Simulation summary

[r2SCAN+rVV10] AgInSeS (#9): volume = 25.8 Å³/atom
[r2SCAN with HSE06 band edges] Sr2Hf3O8 (#12), O(i), in the growth that favours it most: formation energy with Fermi level in mid gap = 1.56 eV
[r²SCAN] alpha-manganese monoselenide (#225), (100) surface plane, terminated by MnSe over MnSe, from the bulk band edges: electron affinity = 3.29 eV
[PBE0] sinoite (disilicon dinitride oxide), v(N)–C(N) complex (remark: C_N–v_N(+1) can rearrange into a lower defect; C_N–v_N(0) can rearrange into a lower defect; C_N–v_N can rearrange into a lower defect): transition level above valence band (+1/0) = 1.95 eV
[r2SCAN+U] Na6MnO4 (#186), (11-20) surface plane, terminated by Na (out of NaO) over O (out of NaO) and Na, from the bulk band edges: ionization energy = 1.99 eV
[r2SCAN+rVV10] Cu2ZrTe3 (#12), (100) surface plane, terminated by Cu over Te: outer atoms move out from slab middle (Cu) = -0.37 Å
[r2SCAN+rVV10 with HSE06 band edges] ordered ZnTe0.75Se0.25 (#215), Te(Zn): transition level above valence band (-1/-2) = 1.48 eV, transition level below conduction band (-1/-2) = 0.60 eV
[r2SCAN+rVV10] KP (P212121), neutral K vacancy, site 4a at 0.17 0.34 0.78, K-rich: formation energy = 1.59 eV
[r²SCAN] ScGe3 (#63), (131) surface plane, terminated by 2 Ge over Ge: work function = 4.20 eV
[r2SCAN with HSE06 band edges] Cu2CdGeTe2S2 (#5), N(Te), in the growth that favours it most: formation energy with Fermi level in mid gap = 3.00 eV
[r²SCAN] BaAl2Si2 (#63), (100) surface plane, terminated by BaAl2Si2 over BaAl2Si2: outer atoms move out from slab middle (Ba) = 0.12 Å, outer atoms move out from slab middle (Al) = -0.12 Å, outer atoms move out from slab middle (Si) = -0.02 Å
[r2SCAN+U] BaCo4InO7 (#1), (010) surface plane, terminated by Co over O and Co2O3, from the bulk band edges: ionization energy = 5.15 eV
[r2SCAN with HSE06 band edges] germanium disulphide (#122), H(i): transition level above valence band (+1/-1) = 2.23 eV, transition level below conduction band (+1/-1) = 1.47 eV
[r2SCAN+U] Ca2Ni3O8 (#12), (100) surface plane, terminated by Ca over 4 O, from the bulk band edges: ionization energy = 3.07 eV
[r2SCAN+rVV10 with HSE06 band edges] chalcopyrite GaSb0.5As0.5, C(Sb), in the growth that favours it most: formation energy with Fermi level in mid gap = 1.89 eV
[r2SCAN with HSE06 band edges] RbSn2(PO4)3 (#148), v(Rb), site 3a at 0 0 0 (remark: further charges may be stable): zero phonon line (electron capture at charge 0) = 4.14 eV, relaxation energy (electron capture at charge 0) = 1.43 eV, mean phonon energy (electron capture at charge 0) = 82 meV, lower bound on the Huang Rhys factor (electron capture at charge 0) = 17.5, classical barrier to nonradiative capture (electron capture at charge 0) = 1.27 eV, emission peak if radiative (electron capture at charge 0) = 2.70 eV